[r2SCAN] GeH3AsO6 (P63): density ρ = 4.16 g/cc, E_hull (compound itself excluded from the hull) = 34 meV/atom, atomisation energy per atom = 4.08 eV atom⁻¹
[PBE] SrNpO4 (R-3m): volume per atom = 14 Å³/atom
[r²SCAN+rVV10] Ba2 Bi1 N2 Rh1 (P4/mmm): density ρ = 6.47 g/cc, E_hull (compound itself excluded from the hull) = 153 meV/atom, atomisation energy per atom = 4.33 eV atom⁻¹, total DOS at the Fermi energy = 0.61 per eV per atom
[r2SCAN] B1 Cu1 F5 (P2_1): formation energy = -2.5 eV atom⁻¹
[PBE] Ni2 P2 Zr1 (I4/mmm): formation energy = -0.9 eV atom⁻¹
[r²SCAN+rVV10] Cr1 Mn2 O6 (C2/m): volume per atom = 9 Å³/atom
[r2SCAN] YPdGe2 (Cmcm): total magnetic moment per atom = 0.0 μB/atom
[r2SCAN] Gd1 Re2 Si2 (I4/mmm): formation energy = -0.5 eV atom⁻¹